At the optB88-vdW//r²SCAN+rVV10 level, tetrakis(dimethylamido)zirconium adsorbed on a full inhibitor layer of butanethiol (bound by BuSH + OH* → C4H9S* + H2O; 3.0 per nm²), less one molecule per cell, on hydroxylated m-ZrO2(-111) with 4.5 × 10¹⁴ bridging OH/cm² (cell footprint 1.33 nm²) (remark: not checked against measurements; it binds more strongly between the inhibitors) shows an adsorption energy for molecular (undissociated) adsorption, negative if favourable of -1.62 eV.
According to r²SCAN+rVV10, HfCl4 adsorbed on a full inhibitor layer of trimethoxy(propyl)silane (bound by Si(nPr)(OMe)3 → SiC5H13O2* + CH3O*; 1.7 per nm²), less one molecule per cell, on pristine (100) surface of TiN (cell footprint 1.78 nm²) (remark: not checked against measurements; its electronic state is in doubt) has an adsorption energy for molecular (undissociated) adsorption, negative if favourable of -3.64 eV.
According to r²SCAN+rVV10, (cyclopentadienyl)tris(dimethylamido)hafnium adsorbed on a full inhibitor layer of benzotriazole (bound by benzotriazole + OH* → C6H4N3* + H2O; 4.2 per nm²) on amorphous HfO2 surface with an OH density of 6.7 nm⁻² (cell footprint 1.19 nm²) (remark: not checked against measurements; one patch of a glass that a learned potential made) has an adsorption energy for molecular (undissociated) adsorption, negative if favourable of -0.95 eV.
At the rev-vdW-DF2//r²SCAN+rVV10 level, tricarbonyl(trimethylenemethane)ruthenium adsorbed on a full inhibitor layer of butanethiol (bound by BuSH → C4H9S* + ½ H2; 6.1 per nm²) on W (110), bare (cell footprint 1.48 nm²) (remark: not checked against measurements) shows an adsorption energy for molecular (undissociated) adsorption, negative if favourable of -0.26 eV.
At the optB88-vdW//r²SCAN+rVV10 level, triisobutylaluminium adsorbed on a full inhibitor layer of (dimethylamino)trimethylsilane (bound by SiMe3(NMe2) → SiC5H14N* + ½ H2; 1.9 per nm²), less one molecule per cell, on Ru (0001), bare (cell footprint 1.57 nm²) (remark: not checked against measurements) shows an adsorption energy for molecular (undissociated) adsorption, negative if favourable of -2.23 eV.
According to optB88-vdW//r²SCAN+rVV10, HfCl4 adsorbed on a full inhibitor layer of (3-aminopropyl)triethoxysilane (bound by APTES → SiC9H22NO3* + H*; 1.7 per nm²) on amorphous Si3N4, surface groups: 4.3 NH2/nm² + 4.3 NH/nm² (cell footprint 1.16 nm²) (remark: not checked against measurements; one patch of a glass that a learned potential made; the reference layer relaxed to a lower form; the slab has a lower form) has an adsorption energy for molecular (undissociated) adsorption, negative if favourable of -1.78 eV.
At the optB88-vdW//r²SCAN+rVV10 level, bis(ethylcyclopentadienyl)ruthenium adsorbed on a full inhibitor layer of butanethiol (bound by BuSH → C4H9S* + ½ H2; 6.5 per nm²) on pristine (110) surface of NiAl (cell footprint 0.92 nm²) (remark: not checked against measurements; crowded by its periodic images) shows an adsorption energy for molecular (undissociated) adsorption, negative if favourable of -0.96 eV.
At the r²SCAN+rVV10 level, aniline adsorbed on θ-TaN(0001), with a full layer of NH in the places of the next N (cell footprint 0.89 nm²) (remark: not checked against measurements; a structure isn't fully relaxed) shows an adsorption energy for molecular (undissociated) adsorption, negative if favourable of -0.62 eV.
At the r²SCAN+rVV10 level, MoO2Cl2 adsorbed on a full inhibitor layer of 3-hexyne (bound by hexyne + H* → C6H11*; 2.7 per nm²) on native oxide of tungsten, modeled as amorphous WO3 with 4.1 OH per nm² (cell footprint 1.46 nm²) (remark: not checked against measurements; one patch of a glass that a learned potential made) shows an adsorption energy for molecular (undissociated) adsorption, negative if favourable of -0.51 eV.
According to RPBE//r²SCAN+rVV10, MoO2Cl2 adsorbed on (2×1)-O/Mo(110) with 1/2 ML of O at 3-fold sites (cell footprint 1.12 nm²) (remark: not checked against measurements; a bond of the adsorbed molecule is much longer than in the gas) has an adsorption energy for molecular (undissociated) adsorption, negative if favourable of -0.34 eV.
According to r²SCAN+rVV10, H2 adsorbed on amorphous Ta2O5 surface of 4.7 OH/nm² carrying the O-MoO2Br* product of the MoO2Br2 step O-H* + MoO2Br2 → O-MoO2Br* + HBr (cell footprint 1.27 nm²) (remark: not checked against measurements; one patch of a glass that a learned potential made; the precursor's own reaction is doubtful; the reference surface relaxed to a lower form; the slab has a lower form) has an adsorption energy for molecular (undissociated) adsorption, negative if favourable of -0.10 eV.
According to r²SCAN+rVV10, HfCl4 adsorbed on a full inhibitor layer of (dimethylamino)dimethyl(3,3,3-trifluoropropyl)silane (bound by SiMe2(C2H4CF3)(NMe2) + H* → SiC5H10F3* + C2H7N; 2.1 per nm²) on amorphous SiO2 surface with an OH density of 4.1 nm⁻² (cell footprint 1.45 nm²) (remark: not checked against measurements; one patch of a glass that a learned potential made; the slab has a lower form) has an adsorption energy for molecular (undissociated) adsorption, negative if favourable of -0.69 eV.
According to HSE06-D3(BJ)//r²SCAN+rVV10, MoCl5 adsorbed on a full inhibitor layer of (dimethylamino)trimethylsilane (bound by SiMe3(NMe2) + H* → SiC3H9* + C2H7N; 2.7 per nm²) on amorphous MoO3 with 4.1 OH per nm² (a model of molybdenum's native oxide) (1.46 nm² cell) (remark: not checked against measurements; a surface atom is drawn up, over an unknown barrier; one patch of a glass that a learned potential made) has an adsorption energy for molecular (undissociated) adsorption, negative if favourable of -0.35 eV.
At the r²SCAN+rVV10 level, HfCl4 adsorbed on a full inhibitor layer of aniline (bound by aniline → C6H6N* + ½ H2; 3.0 per nm²), less one molecule per cell, on bare Rh(111) (0.99 nm² cell) (remark: not checked against measurements; r2SCAN+rVV10's magnetism here may be an artefact; the inhibitors move aside, over an unknown barrier) shows an adsorption energy for molecular (undissociated) adsorption, negative if favourable of -1.95 eV.
At the rev-vdW-DF2//r²SCAN+rVV10 level, MoCl5 adsorbed on a full inhibitor layer of aniline (bound by aniline + OH* → C6H6N* + H2O; 3.8 per nm²), less one molecule per cell, on disordered RuO2/Ru(0001) with 3.8 OH nm⁻², a stand-in for ruthenium's native oxide (cell footprint 1.57 nm²) (remark: not checked against measurements; its electronic state is in doubt; one patch of a glass that a learned potential made) shows an adsorption energy for molecular (undissociated) adsorption, negative if favourable of -1.11 eV.
According to r²SCAN+rVV10, H2 adsorbed on wurtzite CoO(0001) with 5.7 bridging OH per nm² (a model of cobalt's native oxide), carrying the product of Mo(CO)6 → Mo(CO)5* + CO (cell footprint 1.40 nm²) (remark: not checked against measurements) has an adsorption energy for molecular (undissociated) adsorption, negative if favourable of -0.13 eV.
At the r²SCAN+rVV10 level, bis(acetylacetonato)dioxomolybdenum adsorbed on a full inhibitor layer of bis(dimethylamino)dimethylsilane (bound by SiMe2(NMe2)2 + H* → SiC4H12N* + C2H7N; 1.8 per nm²) on amorphous Al2O3 surface with an OH density of 7.2 nm⁻² (cell footprint 1.11 nm²) (remark: not checked against measurements; crowded by its periodic images; one patch of a glass that a learned potential made; the slab has a lower form) shows an adsorption energy for molecular (undissociated) adsorption, negative if favourable of -0.78 eV.
According to HSE06-D3(BJ)//r²SCAN+rVV10, H2 adsorbed on amorphous TiO2 (4.1 OH per nm²) after chemisorption of MoO2(acac)2 as O-MoO2(acac)* at O-H* sites with release of acetylacetone (Hacac) (cell footprint 1.46 nm²) (remark: not checked against measurements; one patch of a glass that a learned potential made; the precursor's own reaction is doubtful) has an adsorption energy for molecular (undissociated) adsorption, negative if favourable of -0.15 eV.
At the r²SCAN+rVV10 level, AlCl3 adsorbed on a full inhibitor layer of aniline (bound by aniline → C6H6N* + ½ H2; 5.4 per nm²), less one molecule per cell, on Cu (111), bare (cell footprint 1.48 nm²) (remark: not checked against measurements; it binds more strongly between the inhibitors) shows an adsorption energy for molecular (undissociated) adsorption, negative if favourable of -0.98 eV.
At the r²SCAN+rVV10 level, bis(ethylcyclopentadienyl)ruthenium adsorbed on a full inhibitor layer of butanethiol (bound by BuSH + OH* → C4H9S* + H2O; 5.8 per nm²), less one molecule per cell, on (0001) facet of hexagonal La2O3 bearing 10.0 hydroxyl (OH) groups per square nanometer (cell footprint 1.20 nm²) (remark: not checked against measurements; the slab has a lower form; the surface has many forms, and lower ones may exist) shows an adsorption energy for molecular (undissociated) adsorption, negative if favourable of -0.80 eV.